First-principles data

Compound  System  Theory  Remark  Result
amorphous In-Ga-Zn-O (In:Ga:Zn = 3:1:1)  O atom (bonded to 3 In and 1 Ga; 3.08 Å from the defect) at interstitial H (charge -1; as a hydroxyl; nearest metals Zn at 2.3 Å, In at 2.5 Å, Zn at 2.5 Å, In at 2.7 Å and In at 3.0 Å)  r2SCAN  such values missed their lab check; a learned potential made the glass; metals trap two of the electrons, and in HSE06 such forms are almost never as stable as charge +1  quadrupole coupling C_Q of ¹⁷O -1.60 MHz; field-gradient asymmetry η 0.26
amorphous In-Ga-O with In:Ga = 1:2  O atom (bonded to 3 Ga; 3.17 Å from the defect) at an O vacancy (charge +2; the missing O was bonded to 3 Ga; nearest metals Ga at 1.9 Å, Ga at 2.2 Å, Ga at 2.6 Å, In at 2.8 Å and Ga at 3.1 Å)  LAK on r2SCAN geometries  such values missed their lab check; a learned potential made the glass; includes a lasting rearrangement of the glass  quadrupole coupling C_Q of ¹⁷O 4.53 MHz
amorphous Ga-Zn-O with Ga:Zn = 5:1  O atom (bonded to 2 Ga and 1 Zn at 1.84 to 1.96 Å), no defects, quench #7  r2SCAN with semicore states  such values missed their lab check; a learned potential made the glass  quadrupole coupling C_Q of ¹⁷O 4.75 MHz
amorphous In-Ga-Zn-O (In:Ga:Zn = 2:1:3)  O atom (bonded to 2 In and 2 Zn; 2.52 Å from the defect) at interstitial H (charge -1; as a hydroxyl; nearest metals Zn at 2.1 Å, Zn at 2.3 Å, Zn at 2.4 Å, In at 2.5 Å and In at 2.7 Å)  HSE06 on r2SCAN geometries  such values missed their lab check; a learned potential made the glass; the structure isn't a minimum in HSE06; metals trap two of the electrons, and in HSE06 such forms are almost never as stable as charge +1; includes a lasting rearrangement of the glass  quadrupole coupling C_Q of ¹⁷O 3.31 MHz
amorphous In-Ga-O with In:Ga = 1:5  O atom (bonded to 2 In and 1 Ga; to 1 In and 2 Ga without the defect; 3.84 Å from the defect) at interstitial H (charge -1; as H on metal; nearest metals In at 1.7 Å, Ga at 2.3 Å, Ga at 2.7 Å, Ga at 2.9 Å and Ga at 3.0 Å)  HSE06 on r2SCAN geometries  such values missed their lab check; a learned potential made the glass; usually not the lowest form at this charge; includes a lasting rearrangement of the glass  quadrupole coupling C_Q of ¹⁷O 4.26 MHz
InGaZnO4 in a low-density amorphous state at 5.24 g/cm³  O atom (bonded to 1 In, 1 Ga and 1 Zn; 3.48 Å from the defect) at an O vacancy with one H 3.7 Å away (charge -1; as H on metal; the missing O was bonded to 1 In and 2 Zn; the metals nearest to the vacant site are In at 1.7 Å, Zn at 1.8 Å, Zn at 1.9 Å, Zn at 2.5 Å and Zn at 3.2 Å)  r2SCAN  such values missed their lab check; a learned potential made the glass; metals trap two of the electrons, and in HSE06 such forms are almost never as stable as charge +1  quadrupole coupling C_Q of ¹⁷O 5.55 MHz; field-gradient asymmetry η 0.40
amorphous In-Ga-Zn-O (In:Ga:Zn = 3:2:1)  O atom (bonded to 2 In and 2 Ga; 3.99 Å from the defect) at an O vacancy (charge 0; the missing O was bonded to 2 In and 2 Ga; nearest metals Ga at 1.7 Å, Ga at 1.8 Å, In at 2.0 Å, In at 2.4 Å and In at 3.5 Å)  HSE06 on r2SCAN geometries  such values missed their lab check; a learned potential made the glass; includes a lasting rearrangement of the glass  quadrupole coupling C_Q of ¹⁷O -2.81 MHz
amorphous In-Zn-O with In:Zn = 1:3  O atom (bonded to 1 In and 3 Zn at 1.98 to 2.06 Å), no defects, quench #7  r2SCAN with semicore states  such values missed their lab check; a learned potential made the glass; the sign means little, as η is near 1  quadrupole coupling C_Q of ¹⁷O 1.32 MHz
amorphous In-Zn-O with In:Zn = 2:1  O atom (bonded to 4 In; 3.98 Å from the defect) at interstitial H (charge +1; as a hydroxyl; nearest metals Zn at 2.4 Å, In at 2.6 Å, Zn at 2.8 Å, In at 2.9 Å and In at 2.9 Å)  r2SCAN  such values missed their lab check; a learned potential made the glass  quadrupole coupling C_Q of ¹⁷O -2.56 MHz; field-gradient asymmetry η 0.89
amorphous In-Zn oxide (In:Zn = 1:5)  O atom (bonded to 2 In and 2 Zn; 2.88 Å from the defect) at an O vacancy holding one H (charge -1; as H on metal; the missing O was bonded to 1 In and 3 Zn; nearest metals Zn at 1.7 Å, Zn at 1.9 Å, In at 2.1 Å, Zn at 2.6 Å and Zn at 2.9 Å)  HSE06 on r2SCAN geometries  such values missed their lab check; a learned potential made the glass; it may ionize in a larger cell; metals trap two of the electrons, and in HSE06 such forms are almost never as stable as charge +1  quadrupole coupling C_Q of ¹⁷O -1.53 MHz
amorphous In-Ga-Zn-O (In:Ga:Zn = 2:1:2)  O atom (bonded to 3 In and 1 Zn; 3.62 Å from the defect) at an O vacancy with one H 3.5 Å away (charge -1; as H on metal; the missing O was bonded to 1 In, 1 Ga and 1 Zn; the metals nearest to the vacant site are Zn at 1.7 Å, In at 1.9 Å, In at 2.4 Å, Zn at 3.3 Å and In at 3.4 Å)  r2SCAN  such values missed their lab check; a learned potential made the glass; it may ionize in a larger cell; metals trap two of the electrons, and in HSE06 such forms are almost never as stable as charge +1; the sign means little, as η is near 1  quadrupole coupling C_Q of ¹⁷O -2.09 MHz; field-gradient asymmetry η 0.99
Ga2O3 in the amorphous state  O atom (bonded to 3 Ga; 2.55 Å from the defect) at interstitial H (charge -1; as H on metal; nearest metals Ga at 1.6 Å, Ga at 1.9 Å, Ga at 2.9 Å, Ga at 3.0 Å and Ga at 3.4 Å)  HSE06 on r2SCAN geometries  such values missed their lab check; a learned potential made the glass; usually not the lowest form at this charge; includes a lasting rearrangement of the glass  quadrupole coupling C_Q of ¹⁷O 5.72 MHz
amorphous In-Ga-Zn-O (In:Ga:Zn = 1:4:1)  O atom (bonded to 3 Ga; 3.99 Å from the defect) at an O vacancy (charge +2; the missing O was bonded to 1 In, 1 Ga and 1 Zn; nearest metals Zn at 2.2 Å, In at 2.4 Å, Ga at 2.7 Å, Ga at 3.2 Å and Ga at 3.8 Å)  HSE06 on r2SCAN geometries  such values missed their lab check; a learned potential made the glass  quadrupole coupling C_Q of ¹⁷O 4.96 MHz
amorphous In-Ga-Zn oxide (In:Ga:Zn = 1:3:6)  O atom (bonded to 1 Ga and 3 Zn; 2.83 Å from the defect) at an O vacancy holding one H (charge -1; as H on metal; the missing O was bonded to 1 In, 1 Ga and 2 Zn; nearest metals Zn at 1.6 Å, Zn at 1.8 Å, Ga at 2.2 Å, In at 2.3 Å and Zn at 2.6 Å)  r2SCAN  such values missed their lab check; a learned potential made the glass; it may ionize in a larger cell; metals trap two of the electrons, and in HSE06 such forms are almost never as stable as charge +1  quadrupole coupling C_Q of ¹⁷O 3.21 MHz; field-gradient asymmetry η 0.53
amorphous In-Ga-O with In:Ga = 2:1  O atom (bonded to 1 In and 2 Ga; 2.93 Å from the defect) at interstitial H (charge -1; as a hydroxyl; nearest metals In at 2.4 Å, In at 2.5 Å, In at 2.5 Å, In at 2.6 Å and Ga at 3.0 Å)  LAK on r2SCAN geometries  such values missed their lab check; a learned potential made the glass; metals trap two of the electrons, and in HSE06 such forms are almost never as stable as charge +1; includes a lasting rearrangement of the glass; the sign means little, as η is near 1  quadrupole coupling C_Q of ¹⁷O -3.58 MHz
amorphous Ga-Zn-O with Ga:Zn = 1:5  O atom (bonded to 1 Ga and 2 Zn at 1.83 to 2.01 Å), no defects, quench #5  LAK on r2SCAN geometries  such values missed their lab check; a learned potential made the glass  quadrupole coupling C_Q of ¹⁷O 2.61 MHz
amorphous In-Ga-Zn oxide (In:Ga:Zn = 2:3:1)  O atom (bonded to 4 Ga; 2.27 Å from the defect) at an O vacancy (charge +2; the missing O was bonded to 1 In and 2 Ga; nearest metals Ga at 2.3 Å, Ga at 2.4 Å, In at 2.6 Å, Zn at 2.8 Å and Ga at 3.1 Å)  HSE06 on r2SCAN geometries  such values missed their lab check; a learned potential made the glass; includes a lasting rearrangement of the glass  quadrupole coupling C_Q of ¹⁷O 3.96 MHz
amorphous Ga-Zn-O with Ga:Zn = 1:1  O atom (bonded to 2 Ga and 2 Zn at 1.89 to 2.22 Å), no defects, quench #8  LAK on r2SCAN geometries  such values missed their lab check; a learned potential made the glass  quadrupole coupling C_Q of ¹⁷O 2.77 MHz
amorphous In-Ga-Zn-O (In:Ga:Zn = 10:1:1)  O atom (bonded to 3 In and 1 Zn; 3.46 Å from the defect) at an O vacancy (charge 0; the missing O was bonded to 4 In; nearest metals In at 1.8 Å, In at 2.0 Å, In at 2.4 Å, In at 2.7 Å and In at 3.9 Å)  HSE06 on r2SCAN geometries  such values missed their lab check; a learned potential made the glass  quadrupole coupling C_Q of ¹⁷O 4.99 MHz
amorphous In-Ga-Zn-O (In:Ga:Zn = 1:1:4)  O atom (bonded to 2 Ga and 2 Zn; to 2 Ga and 1 Zn without the defect; 3.35 Å from the defect) at interstitial H (charge -1; as a hydroxyl; nearest metals Zn at 2.3 Å, Zn at 2.5 Å, Zn at 2.5 Å, Zn at 2.6 Å and Ga at 2.9 Å)  LAK on r2SCAN geometries  such values missed their lab check; a learned potential made the glass; it may ionize in a larger cell; metals trap two of the electrons, and in HSE06 such forms are almost never as stable as charge +1; includes a lasting rearrangement of the glass  quadrupole coupling C_Q of ¹⁷O 4.30 MHz
amorphous In-Ga-Zn-O (In:Ga:Zn = 1:3:2)  O atom (bonded to 1 In, 1 Ga and 2 Zn; 2.86 Å from the defect) at an O vacancy (charge +2; the missing O was bonded to 1 In and 2 Ga; nearest metals In at 2.2 Å, Ga at 2.4 Å, Ga at 2.8 Å, Ga at 2.9 Å and Zn at 3.0 Å)  LAK on r2SCAN geometries  such values missed their lab check; a learned potential made the glass  quadrupole coupling C_Q of ¹⁷O -2.24 MHz
amorphous In-Ga oxide (In:Ga = 1:1)  O atom (bonded to 2 In and 1 Ga; 2.72 Å from the defect) at an O vacancy (charge +2; the missing O was bonded to 1 In and 2 Ga; nearest metals Ga at 1.8 Å, In at 1.9 Å, Ga at 2.9 Å, Ga at 3.2 Å and In at 3.7 Å)  LAK on r2SCAN geometries  such values missed their lab check; a learned potential made the glass  quadrupole coupling C_Q of ¹⁷O 5.09 MHz
amorphous In-Ga-Zn-O (In:Ga:Zn = 3:1:2)  O atom (bonded to 1 In, 1 Ga and 1 Zn; to 2 In, 1 Ga and 1 Zn without the defect; 3.01 Å from the defect) at an O vacancy (charge +2; the missing O was bonded to 3 In; nearest metals In at 2.5 Å, In at 2.6 Å, In at 3.0 Å, Zn at 3.2 Å and Zn at 3.4 Å)  HSE06 on r2SCAN geometries  such values missed their lab check; a learned potential made the glass  quadrupole coupling C_Q of ¹⁷O 4.57 MHz
amorphous In-Ga-Zn-O (In:Ga:Zn = 1:2:1)  O atom (bonded to 2 Ga and 1 Zn; to 1 In, 2 Ga and 1 Zn without the defect; 2.84 Å from the defect) at interstitial H (charge +1; as a hydroxyl; nearest metals Ga at 2.5 Å, Zn at 2.5 Å, Zn at 2.6 Å, In at 2.8 Å and Ga at 3.0 Å)  HSE06 on r2SCAN geometries  such values missed their lab check; a learned potential made the glass  quadrupole coupling C_Q of ¹⁷O 4.19 MHz